Computed values

With r²SCAN, we obtain for Ra2OsO4 (I4/mmm) a heat of formation of -2.09 eV atom⁻¹.